Computed values

| Crystal | Symmetry | Case | Functional | Remark | Result |
|---|---|---|---|---|---|
| wurtzite aluminium nitride | P63mc | complex of a Ca dopant on an Al site and a Zn dopant on an Al site (Ca_Al–Zn_Al), charge +1, spin 3/2, about Cs symmetry, nucleus: Al with 4 N at 1.86 to 1.90 Å, 1.9 Å from the atom with the most spin, mean of 2 alike, the higher in isotropic coupling's size of 2 such | r2SCAN on HSE06 geometries | a state with opposed spins is lower; the ground state is unsure | ²⁷Al nuclear quadrupole coupling constant (NQCC) 5.36 MHz; net unpaired spin inside the atomic Voronoi polyhedron -0.006 electrons |
| a-In-Ga-O (cation ratio In:Ga = 1:2) | - | O atom (bonded to 3 Ga; 2.72 Å from the defect) at interstitial H (charge -1; as a hydroxyl; nearest metals Ga at 2.4 Å, Ga at 2.4 Å, Ga at 2.5 Å, Ga at 2.7 Å and In at 2.9 Å) | LAK on r2SCAN geometries | such values missed their lab check; a learned potential made the glass; metals trap two of the electrons, and in HSE06 such forms are almost never as stable as charge +1; includes a lasting rearrangement of the glass | electric quadrupole coupling constant C_Q of the O-17 nucleus 5.79 MHz |
| rutile titanium(IV) oxide | P42/mnm | Os dopant on a Ti site (Os_Ti), charge 0, spin 1, about D2h symmetry, nucleus: O with 3 Ti at 1.90 to 1.99 Å, 5.39 Å from the atom with the most spin, mean of 4 alike | PBEsol on HSE06 geometries | the sign means little, as η is near 1 | ¹⁷O quadrupole coupling constant 1.04 MHz |
| bare Ir(111) | - | surface Ir atom (bonded to 9 Ir, and to Cl of the adsorbate; 0.1 Å above the adsorbate-free surface's top heavy atom) beside intact adsorbed SiMe2Cl2, coverage 0.98 per nm² | r2SCAN+rVV10 | at best metastable, as a reacted form is lower | d_min(Ir–Ir) 2.70 Å; maximum bond distance r_max(Ir–Ir) 2.73 Å; distance from surface Ir to the bonded Cl atom of the adsorbate 2.62 Å |